Simulation summary

crystal, symmetry, method, remark, energy relative to the Pm order with 30% unlike pairs [meV/atom]
Bi2GaSbTe6, No. 8, DFT-HSE06, doubtful: it includes the strain energy of another functional's geometry, -11.12